Formula	System	Method	Remark	PKa at 25 °C
equilibrium C2H7O7P2⁻(aq) ⇌ C2H6O7P2²⁻(aq) + H⁺(aq)	ligand, in any protonation state: 1-hydroxyethane-1,1-diphosphonate	r2SCAN-D4/SMD//B3LYP-D4 with no outer waters and a literature proton hydration energy	the same calculation in ωB97M-V/SMD missed its lab check; the method's mean absolute error on like measurements is 3.4 log units	6.9
the aqueous equilibrium [CrO2(OH)2] ⇌ [CrO3(OH)]⁻ + H⁺	-	r2SCAN-D4/SMD//B3LYP-D4 with 12 explicit outer waters	the same calculation in ωB97M-V/SMD missed its lab check; the method's mean absolute error on like measurements is 2.6 log units; a species often fell apart among outer waters	-4.0